Calculated properties

r²SCAN+rVV10 predicts that Bi3OSe3 [P63/m] has an E_form of -0.54 eV atom⁻¹.
r²SCAN gives Pb4AuCs3 [Pmmn, no. 59] an E_form of -0.40 eV atom⁻¹.
r²SCAN gives RhYSb [Pnma, no. 62] (non-spin-polarized) an E_form of -1.12 eV atom⁻¹.
HSE gives AlThSbO6 [P312] an E_form of -2.76 eV atom⁻¹.